Simulation summary

A Cu atom occupying a Si lattice site (CuSi) in alpha-quartz silicon(IV) oxide (P3221, #154) (charge -1, spin 1, about C2 symmetry, nucleus: Cu with 4 O at 1.81 to 1.82 Å, part of the defect and with the most spin) was studied in r2SCAN on HSE06 geometries, where its net spin on the atom (in its Voronoi cell) equals 1.081 electrons. Within HISS, near-interface regular Ge-Ge bond in GeO2 on Ge(001) (1.1 Å into the Ge from interface 1, total charge 0, reaction: among the atoms of Ge-Ge + NH3, a step that breaks Ge-Ge, Ge-Ge, Ge-N and N-H and forms Ge-H, Ge-N and Ge-H) (remark: one path at one site in one model; not checked against measurements) is found to have an energy of the initial state relative to the neutral site alone and NH3 in the gas of 0.09 eV and an energy of the final state relative to the neutral site alone and NH3 in the gas of 2.89 eV. gaseous TaOBr⁺ (doublet, cation of: bromooxotantalum) was studied in ωB97X-D3(BJ), where its Ta-O distance equals 1.666 Å, its Ta-Br distance equals 2.340 Å and its Br-Ta-O angle equals 105 degrees. the gas-phase ligand exchange Al(CH3CH(CH3)O)(CH3)2 + SiH2Cl2 → Al(CH3CH(CH3)O)(CH3)Cl + SiH2ClCH3 was studied in ωB97M-V//ωB97X-D3(BJ) (remark: not checked against measurements), where its reaction enthalpy at 298 K equals -79.9 kJ/mol, its Gibbs energy of reaction at 100 °C and 1 bar equals -73.4 kJ/mol, its Gibbs energy of reaction at 200 °C and 1 bar equals -72.0 kJ/mol, its Gibbs energy of reaction at 300 °C and 1 bar equals -70.7 kJ/mol and its Gibbs energy of reaction at 400 °C and 1 bar equals -69.3 kJ/mol. An O atom (bonded to 2 In and 2 Zn; 3.21 Å from the defect) at interstitial H (charge -1; as H on metal; nearest metals Zn at 1.7 Å, In at 2.0 Å, Ga at 2.7 Å, In at 3.2 Å and In at 3.3 Å) in amorphous In-Ga-Zn oxide (In:Ga:Zn = 2:1:1) was studied in HSE06 on r2SCAN geometries (remark: such values missed their lab check; a learned potential made the glass; usually not the lowest form at this charge), where its quadrupole coupling C_Q of ¹⁷O equals -1.89 MHz. Within optB88-vdW//rev-vdW-DF2, the reaction cyclo[C(CH3)(Si)CHCHCHCH]* → (MeCp)* + Si* on Si-terminated PtSi(011) (axes b < a < c) (remark: not checked against measurements) is found to have a reaction energy (each species adsorbed separately) of 0.09 eV. the Ta⁺ + H + 2e⁻ channel of gas-phase TaH electron ionization was studied in B2GP-PLYP-D3(BJ)//ωB97X-D3(BJ) (remark: not checked against measurements; includes a large, rough spin-orbit shift; a ground state's spin is unsure; an atom's spin-orbit lowering may be too small), where its thermochemical threshold energy at 0 K equals 9.89 eV. Within LC-ωPBE-D3(BJ)/SMD//B3LYP-D4, hydrolysis of the In–N bond in the InN cluster model In(OH)2(H2O)-NH2 by H2O in aqueous solution (microsolvated by 3 additional waters, hydrolysis in pure water) (remark: this method missed its lab check; the metal has fewer neighbors than in many solids, so may react far more easily than its film; the metal may hold too few waters; ωB97M-V's barriers on metals are below measured ones) is found to have a Gibbs energy barrier at 25 °C (largest rise from the reactants or any minimum reached first) of 42.7 kJ/mol and a log10 of the Eyring rate per bond in s⁻¹ (25 °C, in pure water) of 5.3. The reaction Si-H + HBr → Si-Br + H2 of one molecule with one Si-H bond in hydrogenated silicon nitride glass (SiN:H, H atomic fraction 20%) represented by Si44N62H26 (at one 1.48 Å bond picked as typical, with the attacked Si bonded to 1 H and 3 N, and the leaving H to 1 Si, with the molecule beside it, before it reacts) was studied in r2SCAN+rVV10 (remark: the glass is a bond-switching model), where its Bader charge of the attacked Si equals 2.99 e, its Bader charge of the leaving H equals -0.68 e, its Bader charge of the molecule's Br equals -0.13 e and its Bader charge of the transferred H equals 0.12 e. An O atom (bonded to 2 In, 1 Ga and 1 Zn; 2.78 Å from the defect) at an O vacancy holding one H (charge +1; as H on metal; the missing O was bonded to 1 In, 1 Ga and 2 Zn; nearest metals Zn at 1.6 Å, In at 2.0 Å, Ga at 2.5 Å, Zn at 3.1 Å and Zn at 3.3 Å) in amorphous 1:1:2 indium-gallium-zinc oxide was studied in r2SCAN (remark: such values missed their lab check; a learned potential made the glass; includes a lasting rearrangement of the glass), where its quadrupole coupling C_Q of ¹⁷O equals 3.79 MHz and its field-gradient asymmetry η equals 0.66. The reaction O-H* + HfCp2Me2 → O-Hf(C5H5)2Me* + CH4 (HfCp2Me2 = bis(cyclopentadienyl)dimethylhafnium) at a full inhibitor layer of aniline (bound by aniline + OH* → C6H6N* + H2O; 4.2 per nm²), less one molecule per cell, on amorphous HfO2 with 6.7 OH per nm² (1.19 nm² cell, gas at 10 Pa) was studied in transition-state theory on r2SCAN+rVV10 (remark: not checked against measurements; a surface atom is drawn up, over an unknown barrier; one patch of a glass that a learned potential made; with estimated vibrations), where its log10 of the net rate per site in s⁻¹, ignoring competing reactions (150 °C) equals -19.0, its log10 of the net rate per site in s⁻¹, ignoring competing reactions (250 °C) equals -15.9 and its log10 of the net rate per site in s⁻¹, ignoring competing reactions (350 °C) equals -13.7. Within RPBE ΔSCF on r2SCAN+rVV10 geometries, a surface W atom (bonded to 10 W, and to N of the adsorbate; level with the adsorbate-free surface's top heavy atom) beside reacted trisilylamine (split into H8NSi3 (on W) and H (on W)) on bare W(110) (coverage 0.88 per nm²) (remark: its lab check passed, but had no case like this; other products may be lower) is found to have a core-level W 4f7/2 binding energy (from the Fermi level, calibrated to one measured line) of 31.31 eV and a core-level W 4f7/2 binding-energy shift (relative to the substrate's own line) of -0.08 eV.